Task: estimate the HSE06 result for a Ga-on-Sc substitution (Ga(Sc)) (next to 3 As, 2 S and 1 Sb) in Sc6SbAs3S2 [P-1, No. 2] (1 out of 18).
Answer: density of states N(E) averaged over approximately EF ± 0.4 eV 0.236 states/eV per atom